Computed values

* bare (110) face of tungsten, reaction [C2H5S]* + Mo(CO)6 → [C2H5S]Mo(CO)5* + CO at a full inhibitor layer of ethanethiol (bound by EtSH → C2H5S* + ½ H2; 6.1 per nm²), less one molecule per cell,, 1.48 nm² slab cell, gas phase at 10 Pa: transition-state theory on r2SCAN+rVV10 (remark: not checked against measurements; an unconfirmed saddle; other bonds change too; with estimated vibrations) log10 of the frequency factor for reaction of the adsorbed molecule in s⁻¹ at 250 °C 10.0, common logarithm of the forward reaction rate coefficient (per second, from the adsorbed state) at 250 °C 5.5